* a single Pd adatom on two layers of pseudomorphic Pd on W(110): RPBE (remark: the same calculation in r2SCAN+rVV10 missed its lab check on metal adatoms; the added element's arrangement is assumed) E_ads (vs. isolated atom, negative = bound) -2.393 eV
* theta-alumina [#12], V_O–N_O pair, charge 0, spin 1/2, on the O site with 3 Al at a mean 1.83 Å and the O site with 4 Al at a mean 1.93 Å, about Cs symmetry, nucleus: O with 4 Al at 1.78 to 1.99 Å, 1.78 Å from the atom with the most spin: r2SCAN on HSE06 geometries (remark: this charge is never the stable one) ¹⁷O quadrupole coupling constant -0.99 MHz, Voronoi spin population of the atom 0.021 electrons
* monoclinic HfO₂(1̄11) hydroxylated to 2.3 terminal OH/nm² and 2.3 bridging OH/nm², reaction O-H* + O-SiCl3* → (O)2SiCl2* + HCl (later ligand exchange; following O-H* + SiCl4 → O-SiCl3* + HCl; the grafted Si is bonded to two O of the surface), A_cell = 1.31 nm²: RPBE//r2SCAN+rVV10 (remark: r2SCAN+rVV10 missed its lab check on barriers; other bonds change too; the forward barrier counts from a state in which a bond has already changed; the path ends above the lowest product, and the step's own rise may be far lower; the saddle may be that of another motion) overall barrier Eb (biggest climb from any state to a downstream state, up to and including desorption) 0.86 eV
* bare Al(111), O atom (bonded to C, and to Al of the surface; one of 2 alike) of intact adsorbed CO2, coverage 0.91 per nm²: r2SCAN on r2SCAN+rVV10 geometries (remark: at best metastable, as a reacted form is lower) atoms-in-molecules (AIM) charge on O in the ground state -1.37 e, atoms-in-molecules (AIM) charge on O with the core vacancy present and its charge counted -0.85 e, adsorbate's uptake of Bader electrons in response to core ionisation (overstates the charge transfer) 0.79
* beta-gallium oxide, V_Ga–S_O pair, charge -3, on the Ga site with 4 O at 1.84 to 1.87 Å, the Ga site with 4 O at 1.84 to 1.87 Å, the Ga site with 4 O at 1.84 to 1.87 Å and the O site with 3 Ga at 1.84 to 1.94 Å, atom: S with 2 Ga at 2.23 Å and 1 O at 2.88 Å, part of the defect: r²SCAN QTAIM atomic charge of S in the ground state -0.98 e
* the aqueous cleavage of the Si-N bond of Si(NH2)2(OH)-N(SiH3)2 (a cluster model of silicon nitride) by HF with HCl, 3 further explicit waters, etchant at 1 mol/L, its parts already together, associative path: PBE0-D3(BJ)/SMD//B3LYP-D4 (remark: this method missed its lab check; the change with temperature is unreliable; probably overstates the barrier, as another protonated group would leave first; ωB97M-V's Si-N barriers are far below those from measured etch rates) lg(k/s⁻¹) per bond from Eyring theory at 80 °C and c(preassociated etchant) = 1 mol/L 4.7
* Sb on Si's site near the interface of pseudomorphic Si0.75Ge0.25 on Si(001), depth 2.0 Å in Si (interface 1), site coordinated by 4 Si: TASK (remark: one site in one model; shallow levels aren't counted) sole stable charge state within the Si₀.₇₅Ge₀.₂₅ band gap 1 e
* monoclinic ZrO2 [P21/c], N on O's site next to Sc on Zr's site, charge +4, at a 3-fold site of O, C1 symmetry: HSE06 at r2SCAN's lattice (remark: the structure may be metastable in r2SCAN) average N–O bond length (2 bonds of the defect N, 72-site supercell, single k-point) 1.385 Å
* gas-phase reaction ReCp(CO)2(NCMe) → ReCp(CO)2 + MeCN, NCMe: acetonitrile: a collision-limit estimate on CCSD(T)//PBE0-D3(BJ) (remark: not checked against measurements) upper bound on log10(k∞/s⁻¹) at 200 °C -1.0, upper bound on log10(k∞/s⁻¹) at 300 °C 2.3
* polar Pca2₁ Hf₀.₅Zr₀.₅O₂ with cation-site fractions of 6.25% Ba and 12.5% Nb, fully relaxed, single Hf₁₃Zr₁₃Nb₄Ba₂O₆₄ SQS: r2SCAN+rVV10 ECN of Ba 6.8, average bond distance of Ba to its bonded neighbors 2.511 Å, ECN of O 3.2, average bond distance of O to its bonded neighbors 2.123 Å
* (100) face of bare copper, ordered monolayer of the thiol C6HF5S (R-SH → RS* + ½ H2, R = pentafluorophenyl), Γ = 3.94 molecules nm⁻², 2/cell: rev-vdW-DF2 (remark: without the metal adatoms that real thiolates bind) mean count of surface attachment bonds 4 per molecule, bond length ⟨r(S_mol–Cu_surf)⟩ 2.34 Å
* Ru2Al3 [I4/mmm], Bi migration by the vacancy mechanism, on Al's site, paired with a vacancy of Al, rich limits set by the pure elements or spontaneous vacancies, ignoring other compounds: optB86b-vdW on r2SCAN geometries (remark: the same calculation in r2SCAN missed its lab check; an upper bound; diffusion in real samples may be far faster) Ea for diffusion, equilibrium cv, Ru-rich 2.78 eV, Ea for diffusion, equilibrium cv, Al-rich 3.89 eV
* Ge(110) whose top-layer Ge atoms each carry one F, etch step H(g) → H (on the site's own Ge), with the surface's Ge-Ge parted (the first reaction of H• near the Ge-Ge back bond of (*Ge)(*GeF)GeF2; once the site has reacted with 1 F2), 1.36 nm² slab cell: rev-vdW-DF2//r2SCAN+rVV10 (remark: not checked against measurements) energy change from the separated reactants to the product -1.60 eV
* cluster of 2 Ni atoms on the bare TaC(100) surface, lowest-lying isomer found, unreacted with the support: r2SCAN+rVV10 (remark: this method missed its lab check) Eb = [n E_adatom/slab − E_cluster/slab − (n − 1) E_slab]/n 0.55 eV, ΔE for detaching one adatom to infinite separation on the surface 1.10 eV, energy per atom relative to the bulk metal 0.90 eV, per-atom atomisation energy of the adsorbed cluster into gas-phase atoms, leaving the clean slab 3.95 eV
* amorphous InZnO_x (In/Zn = 1/1), O atom (bonded to 2 In and 2 Zn; 2.88 Å from the defect) at interstitial H (charge -1; as H on metal; nearest metals In at 1.9 Å, Zn at 2.0 Å, In at 2.2 Å, In at 3.0 Å and In at 3.4 Å): r²SCAN (remark: such values missed their lab check; a learned potential made the glass; usually not the lowest form at this charge; includes a lasting rearrangement of the glass; the sign means little, as η is near 1) C_Q(¹⁷O) -3.17 MHz, EFG asymmetry parameter η 0.95
* hydrogenated amorphous carbon (a-C:H, 36 at.% H, C₉₆H₅₄ cell), reaction C=C + HBr → C(Br)-CH of one molecule with one C=C bond, at one 1.34 Å bond picked for a low transition state, with the attacked C bonded to 3 C, and the double bond's other C to 1 H and 2 C at angles of 119° and 126° to the bond: r2SCAN+rVV10 (remark: this method missed its lab check on reaction energies; the glass is a bond-switching model) net reaction energy E_rxn (reference: molecule in vacuum and empty glass matrix, negative values favorable) -0.64 eV
* the reaction CH3OH* → CH3O* + H* on Si/Ti-terminated Ti5Si3(0001): RPBE//rev-vdW-DF2 (remark: not checked against measurements; the program warned about an electronic state) reaction energy with each species adsorbed separately -2.48 eV
* shorted FeCAP made of (001)-oriented Pca21 Hf₀.₅Zr₀.₅O₂ and (100)-oriented, oxygen-terminated RuO₂ electrodes, 8 cation planes thick, ordered alloy, rutile RuO2 strained to fit the film, abrupt single-domain model, polarization counted from cubic fluorite, with 1/2 O added for each outermost cation at its top interface, polarized toward the top interface: RPBE on r2SCAN+rVV10 geometries (remark: the same calculation in HSE06 missed its lab check) conduction-band offset from the electrode Fermi level (P away from the interface) 3.25 eV, Φn (P pointing toward the interface) 3.70 eV, Schottky barrier for holes ΦBp (P away from the contact) 0.94 eV, hole Schottky barrier height with polarization pointing toward the interface 0.49 eV
* Si dangling bond (backed by two Si and one Ge) with added NH2 near the interface of SiO2 on Si0.5Ge0.5(001) strained to Si, located in Si₀.₅Ge₀.₅, interface 2 at a distance of 0.8 Å: HISS (remark: one site in one model; shallow levels aren't counted; a lower structure may be missing; its depth differs with its charge) sole stable charge state within the Si₀.₅Ge₀.₅ band gap 0.00 e
* HfO₂/SiO₂ gate stack on Si₀.₇₅Ge₀.₂₅(001) biaxially strained to Si, O atom (bonded to 1 B at 1.33 Å and 1 Si at 1.66 Å with an angle of 136°; bonded to the added B; 0.2 Å into the Si0.75Ge0.25 from the Si0.75Ge0.25/SiO2 interface at the channel's lower face) at a Si dangling bond (backed by two Ge and one O) with B in place of the Si (charge 0; 0.9 Å into the Si0.75Ge0.25 from the Si0.75Ge0.25/SiO2 interface at the channel's lower face) in a stack: PBEsol ΔSCF on HSE06 geometries (remark: atoms' shifts narrowly missed their lab check; one small model of the interface; the alloy is an ordered stand-in; includes this model's interface dipole) O 1s XPS peak shift on the binding-energy scale, measured from the mean position inside the defect-free amorphous SiO₂ covering the top of the channel -0.63 eV, O 1s shift, initial-state part, relative to the mean line inside the defect-free amorphous SiO₂ on the upper face of the channel 0.47 eV, final-state (screening) part of the O 1s shift relative to the mean line inside the amorphous SiO₂ on the channel's upper face without the defect -1.10 eV
* c-boron nitride, Hᵢ–Mg_B pair, charge +1, spin 1/2, about Cs symmetry, nucleus: N with 3 B at 1.52 Å and 1 Mg at 1.86 Å, with the most spin: r2SCAN on HSE06 geometries (remark: probably depends on the cell's size; in a test radical the isotropic part was over 25% off the all-electron value) isotropic hyperfine parameter A_iso of ¹⁴N 14.4 MHz, dipolar hyperfine coupling T of ¹⁴N (A∥ = A_iso + 2T) 12.8 MHz
* monoclinic-phase HfO₂(001) capacitor with Ti₃AlC(001) electrodes, Nb on Hf's site (2.2 Å into the monoclinic HfO2(001) from the electrode's outer plane; nearest its centre are Nb at 0.0 Å, O at 1.9 Å and O at 2.0 Å) in a stack: PBEsol on r2SCAN geometries (remark: atoms' shifts narrowly missed their lab check; one small model of the interface; the stack's own moments are left out) initial-state O 1s XPS shift produced by the defect at a single atomic site 3.2 Å from its center -0.46 eV, initial-state O 1s XPS shift produced by the defect at a single atomic site 3.4 Å from its center -0.81 eV, initial-state contribution to the defect-induced Hf 4f binding-energy shift ΔEB, averaged over 2 atoms at a distance of 3.5 Å from the defect center -0.16 eV, initial-state O 1s core-electron binding energy shift (ΔCEBE) induced by the defect on one atom lying 3.7 Å from its centre, the lower in value of 2 classes at that radius -0.08 eV, initial-state O 1s BE shift due to the defect for the atom with the higher of 2 distinct values 3.7 Å from its center -0.01 eV, initial-state Hf 4f core-electron binding energy shift (ΔCEBE) induced by the defect on one atom lying 3.7 Å from its centre, the lower in value of 2 classes at that radius -0.23 eV
* clean (111) surface of rhodium, gain peak (mostly the C-H stretch of CH3 bonded to two Rh) in the infrared difference spectrum (after less before, reacting groups only, field normal to the surface, 20 cm-1 line width) of the step OMe* → O* + CH3* (earlier: OMe is adsorbed alone), 1.0 nm² per periodic cell: r2SCAN+rVV10 (remark: such values missed their lab check in r2SCAN+rVV10; the product may have lower forms) harm. freq. 2482 1/cm
* amorphous multicomponent oxide with In, Ga and Zn cations in a mole ratio of 1:3:6, O atom (bonded to 1 Ga and 3 Zn; 2.93 Å from the defect) at an O vacancy holding two H (charge 0; as two H on metals; the missing O was bonded to 1 Ga and 3 Zn; nearest metals Ga at 1.6 Å, Zn at 2.1 Å, Zn at 2.2 Å, Zn at 2.7 Å and Zn at 3.4 Å): LAK on r2SCAN geometries (remark: such values missed their lab check; a learned potential made the glass) C_Q(¹⁷O) -2.58 MHz